crystal	space group	system	theory	remark	gallium-69 contact hyperfine constant [MHz]	dipolar hyperfine coupling T(⁶⁹Ga) (A∥ = A_iso + 2T) [MHz]
β-Ga2O3	C2/m	C on O's site next to Fe on Ga's site, charge +1, spin 2, on the Ga site with 6 O at a mean 2.00 Å and the O site with 3 Ga at a mean 1.87 Å, about Cs symmetry, nucleus: Ga with 6 O at 1.93 to 2.08 Å, 3.08 Å from the atom with the most spin, mean of 2 alike	DD-PBE0 on HSE06 geometries	may be spin-contaminated; the isotropic part lacks core polarization	5.23	0.83
wurtzite gallium mononitride	-	Si_Ga-N_i pair, charge +1, spin 1/2, about Cs symmetry, nucleus: Ga with 4 N at 1.96 Å, 2.9 Å from the atom with the most spin	DD-PBE0 on HSE06 geometries	the isotropic part lacks core polarization	-10.2	0.80
zinc-blende GaAs	F-43m	Mg on Ga's site next to a vacancy of As, charge +1, spin 1/2, about C3v symmetry, nucleus: Ga with 4 As at 2.45 to 2.46 Å, 7.8 Å from the atom with the most spin, mean of 6 alike	DFT-HSE06	this charge is never the stable one; not fully relaxed; rough, as it's sensitive to the k-mesh; the isotropic part lacks core polarization	12.7	0.41
cubic gallium monophosphide	-	Zn_Ga-V_P pair, charge +1, spin 1/2, about C3v symmetry, nucleus: Ga with 3 P at 2.32 Å, with the most spin, mean of 3 alike	PBEsol on HSE06 geometries	this charge is never the stable one; the isotropic part lacks core polarization	104	35.5
InGaZnO4 (indium gallium zinc oxide)	P2/m, #10	W_In-Zn_Ga pair, Ga and Zn ordered in rows, charge +1, spin 1/2, on the In site with 6 O at a mean 2.19 Å, about C1 symmetry, nucleus: Ga with 5 O at 1.86 to 2.12 Å, 3.64 Å from the atom with the most spin	DFT-HSE06	the isotropic part lacks core polarization	32.0	1.41